Calculated properties

Ag3Al [I4/mmm]
functional: HSE06
remark: doubtful: it includes the strain energy of another functional's geometry
ΔEf: -0.05 eV per atom

SrN3Cl [P2_1/m]
functional: r²SCAN
ΔEf: -1.03 eV per atom

Nb4VC2N3 [P-6m2]
functional: HSE06
ΔEf: -0.85 eV per atom

SrCdSi [P6_3/mmc]
functional: HSE06
ΔEf: -0.38 eV per atom

AuCu2Zn [I4/mmm]
functional: HSE06
remark: doubtful: it includes the strain energy of another functional's geometry
ΔEf: -0.15 eV per atom

BiTaO4 [P-1]
functional: PBEsol
ΔEf: -2.29 eV per atom

Mn3VSe8 [P-3m1]
functional: r2SCAN+rVV10
ΔEf: -0.74 eV per atom

CrSn2 [P6_222]
functional: HSE06
remark: not the ground state
ΔEf: 0.18 eV per atom

Co2Al2SiGe [Imma]
functional: r²SCAN
ΔEf: -0.34 eV per atom

PbAl2Si2O8 [P-3]
functional: HSE06
ΔEf: -2.77 eV per atom

YSc2Cu3O6 [C2/m]
functional: WC
remark: doubtful: it includes the strain energy of another functional's geometry
ΔEf: -2.40 eV per atom

Hf2LiGa [Fm-3m]
functional: HSE06
remark: doubtful: it includes the strain energy of another functional's geometry
ΔEf: -0.15 eV per atom